When Ti3B4C [R-3m, rhombohedral] is calculated with phonons alone in r2SCAN, at 300 K, the electron mean free path λ at 300 K (r2SCAN) is 38.5 nm. When CsAgICl [Cmc21, orthorhombic] is calculated with r²SCAN, the net magnetic moment μ is 0.00 Bohr magnetons per atom. We ran r2SCAN with spin-orbit coupling on CuTa2Se4 [Pm] and found that its average spin splitting at the Fermi level (r2SCAN) is 136 meV. When CsAlSiS4 [C2, monoclinic] is calculated with r2SCAN+rVV10, the lowest optical phonon frequency ω_opt(Γ) is 33 cm⁻¹, the highest optical phonon frequency for q → 0 including the nonanalytic term is 590 cm⁻¹ and the average frequency of the IR-active modes is 52 cm⁻¹. We ran r²SCAN on LuAgSe2 [R-3m] and found that its heat of formation is -1.33 eV atom⁻¹. When Zn2NCl [I-42d, tetragonal] is calculated with at 0 K, r2SCAN, the max. clamped EO coefficient r_ij is 8.02 pm/V, the constant-strain EO figure of merit n³r in the most favorable direction is 78.0 pm/V and the maximum ratio of clamped n³r to the dielectric constant in the field direction is 5.60 pm/V. When MnVTe2 [R-3m, rhombohedral] is calculated with HSE, the calculated lowest direct bandgap is 1.86 eV. When PbCl2-type calcium chloride is calculated with r2SCAN+rVV10, the ε_s is 12.8. Experimentally, CaCl2 (deformed rutile, Pnnm) has a static permittivity of 10.5. When LiPt2Cu [R-3m, rhombohedral] is calculated with GGA-PBEsol, the line resistivity at 8 nm linewidth and 300 K (square cross-section) is 7.6 micro-ohm cm. When Nb2BCl2 [P-3m1, trigonal] is calculated with r2SCAN+rVV10, the average volume per atom is 17.2 Å³ per atom. When YPt2In [P63/mmc, hexagonal] is calculated with r²SCAN, the mass density is 12.22 g/cm3, the energy above the lowest-energy combination of other phases is -26 meV atom⁻¹, the energy of cohesion is 5.54 eV atom⁻¹ and the DOS at E_F is 0.56 per eV per atom. When AlSO2Cl3 [P-1, triclinic] is calculated with r2SCAN+D4, the heat of formation is -1.56 eV atom⁻¹. When Ga4As3SCl [Pmn21] is calculated with vdW-DF3-opt2, the average volume per atom is 24.0 Å³ per atom. We ran a calculation of effective masses (r2SCAN on HSE06's structure, without spin-orbit coupling) on AcGaO3 [R-3c, rhombohedral] and found that its direction-averaged hole mass is 1.31 m0, its DOS effective mass of electrons m_de is 0.33 m0, its lightest principal electron mass is 0.31 m0, its maximum directional electron effective mass is 0.35 m0, its CB to CB+1 separation ΔE at the CBM k-point is 1.17 eV and its valence-band DOS effective mass is 6.76 m0. We ran r²SCAN on MgPt5Se [P4/mmm, tetragonal] and found that its r2SCAN resistivity of a square wire of width 8 nm at 300 K is 43.6 micro-ohm cm. We ran HSE on LiGeON [Pnma, orthorhombic] and found that its calculated bandgap energy is 4.74 eV.